At the HSE06+BSE level, C2H5AsO2 (space group P1) (at 4 GPa) shows a binding energy of the lowest direct exciton of 2.325 eV, an energy of the lowest bright exciton of 4.513 eV and a refractive index at 589 nm with excitons of 1.989.
At the HSE06+BSE level, rhombohedral TlTaF₆ (thallium tantalum fluoride) (space group R-3m) shows a binding energy of the lowest direct exciton of 3.416 eV, an energy of the lowest bright exciton of 4.353 eV, an onset of strong absorption (10 per μm) of 5.067 eV, a reflectance at 589 nm of 6.673 % and a refractive index at 589 nm of 1.697.
At the G0W0+BSE level, rhombohedral RbCuF₆ (rubidium copper fluoride) (space group R-3) (cell parameters taken from RbAuF₆) shows a binding energy of the lowest direct exciton of 4.061 eV and an energy of the lowest bright exciton of 3.286 eV.
According to HSE06+BSE, tetragonal Cl₄CsH₂K (space group I422) has a binding energy of the lowest direct exciton of 1.022 eV, an energy of the lowest bright exciton of 5.529 eV and a refractive index at 589 nm with excitons of 1.746.
At the HSE06+BSE level, scheelite hafnium germanate (applied [110]–[001] shear of +6.75%) shows a binding energy of the lowest direct exciton of 0.462 eV, an energy of the lowest bright exciton of 5.871 eV and a refractive index at 589 nm with excitons of 2.108.
According to HSE06+BSE, C8H6Se2 (space group P21/c) (at 3 GPa) has a binding energy of the lowest direct exciton of 0.621 eV and an energy of the lowest bright exciton of 2.601 eV.
At the HSE06+BSE level, tetragonal CsHI₂ (space group I4/mcm) (-1.5% [100] uniaxial strain) shows a binding energy of the lowest direct exciton of 0.918 eV, an energy of the lowest bright exciton of 3.910 eV and a refractive index at 589 nm with excitons of 2.075.
According to HSE06+BSE, C4H5BrN2O (space group P-1) (at 2 GPa) has a binding energy of the lowest direct exciton of 1.022 eV, an energy of the lowest bright exciton of 3.935 eV and a refractive index at 589 nm with excitons of 1.937.